{"formula": "Li2SrSnSe4", "sg": "I-42m, no. 121", "case": "(100) face, 7.0 Å thick film", "xc": "hybrid DFT (HSE06)", "electron affinity [eV]": 3.7}
{"formula": "CdZn2Se3", "sg": "P2_1/m, no. 11", "case": "2D slab, 2 layers thick", "xc": "DFT (LDA)", "electron affinity [eV]": 4.5}
{"formula": "HgZn4S2Te3", "sg": "R3m, no. 160", "case": "(11-20) face, 4.1 Å thick film", "xc": "DFT (LDA)", "electron affinity [eV]": 3.2}
{"formula": "Na2TlNbO4", "sg": "I-42m, no. 121", "case": "(100) face, 11.8 Å thick film", "xc": "DFT (r2SCAN)", "electron affinity [eV]": 3.3}
{"formula": "fergusonite LuNbO4", "case": "(010) face, 16.2 Å thick film", "xc": "HISS+SOC", "electron affinity [eV]": 3.2}
{"formula": "LiBi3O4At2", "sg": "Amm2, no. 38", "case": "(110) face, 7.9 Å thick film", "xc": "hybrid DFT (HSE06)", "electron affinity [eV]": 3.0}
{"formula": "MgCdSTe", "sg": "R3m, no. 160", "case": "(11-20) face, 6.5 Å thick film", "xc": "HISS+SOC", "electron affinity [eV]": 3.3}
{"formula": "HgZn2S2Se", "sg": "R3m, no. 160", "case": "(11-20) face, 5.9 Å thick film", "xc": "DFT-PBEsol", "electron affinity [eV]": 4.1}
{"formula": "Cu2GeS2Te", "sg": "Imm2, no. 44", "case": "(100) face, 3.9 Å thick film", "xc": "DFT-PBEsol", "electron affinity [eV]": 4.5}
{"formula": "NaO2Cl", "sg": "C2/c", "case": "(001) surface, 11.4 Å film", "xc": "r²SCAN+rVV10", "electron affinity [eV]": 2.3}
{"formula": "Li2TlAsI6", "case": "slab cut parallel to the (11-20) plane, ca. 11 Å thick, in the ordered crystal's own setting, outermost I sites occupied by Cl", "xc": "HSE12", "remark": "doubtful: a label or description may not fit the structure that was computed", "electron affinity [eV]": 4.0}
{"formula": "AlOCl", "case": "neutral Cl vacancy in a sheet, 24-atom cell", "xc": "MS2", "remark": "doubtful", "electron affinity [eV]": 4.3}